First-principles data

crystal, case, theory, remark, ¹⁹³Ir isotropic hyperfine parameter a [MHz]
antiferrodistortive O3SrTi, "Ti-site Ir (Ir_Ti), charge 0, spin 1/2, about C1 symmetry, nucleus: Ir with 6 O at 1.95 to 2.01 Å, part of the defect and with the most spin", DD-PBE0 on HSE06 geometries, "transition-metal guests' couplings missed their lab check; much of the isotropic part may be the PAW potential's error; the PAW potential made test molecules' isotropic parts too large; some of the distortion may be the host's own; the orbital term is left out, and may be large; the isotropic part lacks core polarization", -78.3